Simulation summary

compound & space group & theory & result \\
\hline
UHgRb$_2$Cl$_6$ & #11 & r2SCAN+rVV10 & site moments (U) 1.87 μB \\
AlMnCr$_2$ & #216 & r²SCAN & site moments (Mn) 3.58 μB \\